Calculated properties

Compound  Symmetry  Functional  ΔEf [eV per atom]
Si₂CGe  P4̄m2  optB88-vdW  0.34